Simulation summary

Within PET-MAD-S 1.6 (machine-learned potential), Hf3MoN4 (Pmn2_1, #31) (+1.6% axial strain in the [001] direction) is found to have an average volume per atom of 11.5 Å³/atom. NaAgCl2 (P3m1, #156) was studied in PBE+SOC, where its average volume per atom equals 28.9 Å³/atom. Within PET-OMAD-S (machine-learned potential), GePb5C5Sn (Cm, #8) (+3% (001) biaxial strain) is found to have an average volume per atom of 20.6 Å³/atom. Within LDA, Mg4Sb2Se (P4/mmm, #123) is found to have an average volume per atom of 25.6 Å³/atom. KSrZrNbO6 (P4/nmm, #129) (+0.75% (001) biaxial strain) was studied in r2SCAN, where its average volume per atom equals 13.8 Å³/atom. Pb2TiMnO6 (P4/mmm, #123) was studied in LDA, where its average volume per atom equals 11.3 Å³/atom. ordered PbS0.75Se0.125Te0.125 (R-3m, #166) was studied in WC, where its average volume per atom equals 27.4 Å³/atom. Nb4W2C3 (C2/m) was studied in PET-OMAD-S (machine-learned potential), where its average volume per atom equals 13.3 Å³/atom.